First-principles data

## rhombohedral Sb in R-3m, (0001) surface, 11.0 Å film
PBEsol+SOC results
remark: doubtful: it includes the strain energy of another functional's geometry
specific surface energy: 0.28 J/m²

## TaTiC2 in R-3m, (10-10)-oriented surface, 5.4 Å thick layer
LDA results
remark: doubtful: it includes the strain energy of another functional's geometry
specific surface energy: 4.50 J/m²

## CuCaP in P63/mmc, (11-20)-oriented surface, 8.0 Å thick layer
PBE results
remark: doubtful: it includes the strain energy of another functional's geometry
specific surface energy: 1.09 J/m²

## AlB2P3 in P3m1, (11-20)-oriented surface, 6.8 Å thick layer
PBE+D3 results
remark: doubtful: it includes the strain energy of another functional's geometry
specific surface energy: 1.11 J/m²

## HfO2 in Pbca, (001) surface, 5.1 Å film
PBE results
specific surface energy: 1.50 J/m²

## B1 tantalum carbide, (110)-oriented surface, 7.9 Å thick layer
vdW-DF-C09 results
remark: doubtful: it includes the strain energy of another functional's geometry
specific surface energy: 4.01 J/m²
lab value: TaC (phase not stated): mean surface energy = 1.29 J/m² (1373 K)

## TiAgAl2 in P4/mmm, (110) surface, 8.1 Å film
r2SCAN+D3(BJ)-ATM results
specific surface energy: 1.68 J/m²

## Ni3Pt2 in C2/m, (001)-oriented surface, 8.4 Å thick layer
PBE results
specific surface energy: 2.09 J/m²